First-principles data

According to rSCAN, tetragonal AuIr3Y4 (#123) (remark: doubtful) has an electronic density of states near the Fermi level (within about 0.2 eV) of 0.399 states/eV per atom.

According to HSEsol, CdAsP (C2) has an electronic density of states near the Fermi level (within about 0.2 eV) of 0.236 states/eV per atom.

According to r2SCAN meta-GGA, tetragonal AlGeMn2Rh2Ti2 (#115) has an electronic density of states near the Fermi level (within about 0.2 eV) of 0.655 states/eV per atom, a spin polarisation in the vicinity of the Fermi level of -89.13 % and a largest atomic spin magnetic moment of 0.747 μB.

At the SG4 level, Nb3Ni4 (I4/mmm) (on the lattice of Nb3Pt4) shows an electronic density of states near the Fermi level (within about 0.2 eV) of 0.743 states/eV per atom.

According to vdW-DF-cx, orthorhombic Au2Ta (#71) has an electronic density of states near the Fermi level (within about 0.2 eV) of 0.440 states/eV per atom and an average electron speed at the Fermi level of 4.545 10⁵ m/s.

At the r2SCAN+rVV10 level, rhombohedral Mo2V2W (#166) shows an electronic density of states near the Fermi level (within about 0.2 eV) of 0.549 states/eV per atom.

According to r2SCAN meta-GGA, Co2PdFe4 (I4mm) (+1.6% biaxial strain in the (110) plane, other dimensions held) has an electronic density of states near the Fermi level (within about 0.2 eV) of 0.518 states/eV per atom, a spin polarisation in the vicinity of the Fermi level of -51.67 %, a largest atomic spin magnetic moment of 3.161 μB, a strain energy E_s of 7.824 meV/atom and an average in-plane normal stress (+ tensile, − compressive) of 6.211 GPa.

According to vdW-DF-cx, orthorhombic Al3Au3ScZr2 (#38) has an electronic density of states near the Fermi level (within about 0.2 eV) of 0.424 states/eV per atom.

According to r2SCAN+D3(BJ)-ATM+SOC, rhombohedral Mo2W5 (#166) has an electronic density of states near the Fermi level (within about 0.2 eV) of 0.426 states/eV per atom.

According to r2SCAN meta-GGA, UBiTe (P4/nmm) (+2% biaxial strain in the (001) plane) has an electronic density of states near the Fermi level (within about 0.2 eV) of 0.868 states/eV per atom, a spin polarisation in the vicinity of the Fermi level of 78.90 %, a largest atomic spin magnetic moment of 2.720 μB, a strain energy E_s of 10.76 meV/atom and an average in-plane normal stress (+ tensile, − compressive) of 2.620 GPa.

At the WC level, tetragonal Al5Cu3Pt2 (#123) shows an electronic density of states near the Fermi level (within about 0.2 eV) of 0.273 states/eV per atom.

According to HSE06 hybrid DFT, monoclinic Pt2Si4Zr3 (#12) has an electronic density of states near the Fermi level (within about 0.2 eV) of 0.191 states/eV per atom.

According to r2SCAN meta-GGA, orthorhombic Al2NdNi (#63) (uniaxial strain ε = -2% along [001]) has an electronic density of states near the Fermi level (within about 0.2 eV) of 0.621 states/eV per atom, a spin polarisation in the vicinity of the Fermi level of 0.81 % and a largest atomic spin magnetic moment of 2.894 μB.

At the r2SCAN meta-GGA level, hexagonal CuLaPb (#186) (biaxial ε_∥ = +0.75%, (10-10) plane) shows an electronic density of states near the Fermi level (within about 0.2 eV) of 0.204 states/eV per atom, a strain energy E_s of 0.971 meV/atom and an average in-plane normal stress (+ tensile, − compressive) of 0.799 GPa.

At the DFT (PBEsol) level, tetragonal Au4Hf (#87) shows an electronic density of states near the Fermi level (within about 0.2 eV) of 0.265 states/eV per atom, a Hill shear modulus of 47.73 GPa, a Hill Young's modulus E_H of 131.3 GPa, an elastic stiffness coefficient c11 of 214.7 GPa, an elastic stiffness coefficient c12 of 148.7 GPa and an elastic stiffness coefficient c13 of 162.9 GPa.

According to DFT (PBEsol), CaAu5Ga2 (Immm) (on the lattice of CaAu5Si2) has an electronic density of states near the Fermi level (within about 0.2 eV) of 0.427 states/eV per atom.

According to rSCAN, hexagonal scandium monophosphide (ScP) (#187) (+3% strain along [11-20], no Poisson relaxation) has an electronic density of states near the Fermi level (within about 0.2 eV) of 0.124 states/eV per atom.

According to DFT-LDA, rhombohedral Al2Fe5 (#166) has an electronic density of states near the Fermi level (within about 0.2 eV) of 0.825 states/eV per atom, a spin polarisation in the vicinity of the Fermi level of -16.05 % and a largest atomic spin magnetic moment of 2.243 μB.

At the HSE06 hybrid DFT level, trigonal Ga2Pt2Zn (#164) shows an electronic density of states near the Fermi level (within about 0.2 eV) of 0.246 states/eV per atom, a Hill shear modulus of 51.11 GPa, a Hill Young's modulus E_H of 137.6 GPa, an elastic stiffness coefficient c11 of 208.8 GPa, an elastic stiffness coefficient c12 of 96.15 GPa and an elastic stiffness coefficient c13 of 117.6 GPa.

At the DFT-LDA level, tetragonal Co6IrTa (#123) (remark: doubtful: the smearing may have much effect on the result) shows an electronic density of states near the Fermi level (within about 0.2 eV) of 1.552 states/eV per atom, a spin polarisation in the vicinity of the Fermi level of 17.70 % and a largest atomic spin magnetic moment of 0.622 μB.

At the DFT-LDA level, hexagonal Cd2N4VW (#187) (in the unit cell of Cd2WMoN4) shows an electronic density of states near the Fermi level (within about 0.2 eV) of 0.368 states/eV per atom, a spin polarisation in the vicinity of the Fermi level of -36.18 % and a largest atomic spin magnetic moment of 0.300 μB.

According to r2SCAN meta-GGA, orthorhombic CaPdSi3 (#65) (in the unit cell of CaNiSi3) has an electronic density of states near the Fermi level (within about 0.2 eV) of 0.308 states/eV per atom.

At the r2SCAN meta-GGA level, FeB-type manganese monoboride shows an electronic density of states near the Fermi level (within about 0.2 eV) of 0.214 states/eV per atom, a spin polarisation in the vicinity of the Fermi level of -23.12 % and a largest atomic spin magnetic moment of 2.276 μB.

At the r2SCAN meta-GGA level, monoclinic Ag2InNi3 (#5) (external pressure of 20 GPa) shows an electronic density of states near the Fermi level (within about 0.2 eV) of 0.634 states/eV per atom.

According to DFT (PBEsol), monoclinic C2FeP2Ru3Sc2 (#8) (biaxial ε_∥ = +1.6%, (100) plane) has an electronic density of states near the Fermi level (within about 0.2 eV) of 0.394 states/eV per atom, a strain energy E_s of 5.257 meV/atom and an average in-plane normal stress (+ tensile, − compressive) of 4.211 GPa.

At the DFT (PBEsol) level, tetragonal Au2LaSi2 (#129) shows an electronic density of states near the Fermi level (within about 0.2 eV) of 0.296 states/eV per atom, a Hill shear modulus of 45.18 GPa, a Hill Young's modulus E_H of 120.6 GPa, an elastic stiffness coefficient c11 of 165.1 GPa, an elastic stiffness coefficient c12 of 96.62 GPa and an elastic stiffness coefficient c13 of 98.78 GPa.

At the DFT (PBEsol) level, CrFeIr2 (Pmmm) shows an electronic density of states near the Fermi level (within about 0.2 eV) of 1.003 states/eV per atom, an average electron speed at the Fermi level of 3.376 10⁵ m/s, a spin polarisation in the vicinity of the Fermi level of -1.68 %, a Hill shear modulus of 171.5 GPa, a Hill Young's modulus E_H of 427.2 GPa and a largest atomic spin magnetic moment of 2.291 μB.

In the lab, Al3Pd2U (P6/mmm) shows an ordered moment of 0.85 μB (hexagonal, for U). According to r2SCAN-L, hexagonal Al3Pd2U (#191) (remark: not the ground state) has an electronic density of states near the Fermi level (within about 0.2 eV) of 0.618 states/eV per atom, a spin polarisation in the vicinity of the Fermi level of 36.20 % and a largest atomic spin magnetic moment of 2.489 μB.

According to r2SCAN meta-GGA, tetragonal FeNiPt2 (#123) has an electronic density of states near the Fermi level (within about 0.2 eV) of 0.596 states/eV per atom, an average electron speed at the Fermi level of 4.268 10⁵ m/s, a spin polarisation in the vicinity of the Fermi level of -53.53 % and a largest atomic spin magnetic moment of 3.416 μB.

According to v2-sregTM, tetragonal ordered Hf0.5Zr0.5IrCoIn (#115) has an electronic density of states near the Fermi level (within about 0.2 eV) of 0.317 states/eV per atom, a spin polarisation in the vicinity of the Fermi level of 87.46 % and a largest atomic spin magnetic moment of 1.180 μB.

According to WC, tetragonal AlNi4Sc2Si3 (#115) has an electronic density of states near the Fermi level (within about 0.2 eV) of 0.582 states/eV per atom.

At the HSE06 hybrid DFT level, tetragonal Ag2AuMg3 (#123) shows an electronic density of states near the Fermi level (within about 0.2 eV) of 0.224 states/eV per atom.